First-principles data

| Formula | Space group | Theory | Remark | E_form [eV/atom] |
|---|---|---|---|---|
| Ti2Mn2Ru intermetallic | R-3m, No. 166 | MACE-MPA-0 (machine-learned potential) | doubtful: it relaxed to a cell whose proportions differ from the given one's by over 8% | -0.2 |
| silver mercury zirconium telluride (Ag2HgZrTe4) | I-42m, No. 121 | HSE | doubtful: it includes the strain energy of another functional's geometry | -0.4 |
| AlInPSb | R3m, No. 160 | r²SCAN | - | -0.3 |
| lithium lutetium carbide (LiLuC) | F-43m, No. 216 | GGA-PBEsol | - | -0.2 |
| Pd6In3Hf2Ga intermetallic | Cmmm, No. 65 | rev-vdW-DF2 | doubtful: it includes the strain energy of another functional's geometry | -0.6 |
| ZrIr2Cu intermetallic | P4/mmm, No. 123 | BEEF-vdW | - | -0.6 |
| Ge2MnSeTe2 | P3m1, No. 156 | PET-OMat-S (machine-learned potential) | not the ground state; doubtful: it includes the strain energy of another functional's geometry | -0.1 |
| FSY | P-6m2, No. 187 | PET-MAD-S 1.6 (machine-learned potential) | - | -3.3 |
| Li2Sn2BrCl5 | P1 | AM05 | - | -1.5 |
| NaPS | P21/m, No. 11 | HSE | doubtful: it includes the strain energy of another functional's geometry | -0.6 |
| ScCuAl2 intermetallic | P4/mmm, No. 123 | PET-OMat-S (machine-learned potential) | - | -0.3 |
| potassium gold cadmium sulfide (KAuCdS2) | P2/c, No. 13 | r2SCAN+rVV10 | doubtful: it includes the strain energy of another functional's geometry | -0.9 |